The (01-12) surface of Rb2CeTe3O12 (space group R-3m) (slab: large) was studied in learned potential, on a structure that it relaxed and DFT didn't, where its adsorption energy of OH by a learned potential, on a structure that it relaxed and DFT didn't equals 1.924 eV. The (010) surface plane of Ca3Ir intermetallic (space group Pnma) (slab: large) was studied in learned potential, on a structure that it relaxed and DFT didn't, where its adsorption energy of OH by a learned potential, on a structure that it relaxed and DFT didn't equals -2.32 eV, its adsorption energy of OOH by a learned potential, on a structure that it relaxed and DFT didn't equals 1.30 eV and its adsorption energy of OH less that of OOH by a learned potential, on a structure that it relaxed and DFT didn't equals -3.616 eV. The (103) surface of Y3BiTe2 (space group Immm) was studied in learned potential, on a structure that it relaxed and DFT didn't, where its adsorption energy of OH by a learned potential, on a structure that it relaxed and DFT didn't equals -1.67 eV. The (111) surface plane of TiCoPt2 intermetallic (space group P4/mmm) was studied in learned potential, on a structure that it relaxed and DFT didn't, where its adsorption energy of OH by a learned potential, on a structure that it relaxed and DFT didn't equals -0.78 eV, its adsorption energy of CO by a learned potential, on a structure that it relaxed and DFT didn't equals -1.54 eV and its adsorption energy of OH less that of CO by a learned potential, on a structure that it relaxed and DFT didn't equals 0.77 eV. The (100) surface plane of YCuSb2 (yttrium copper antimonide) (space group P4/nmm) was studied in learned potential, on a structure that it relaxed and DFT didn't, where its adsorption energy of OH by a learned potential, on a structure that it relaxed and DFT didn't equals -1.92 eV.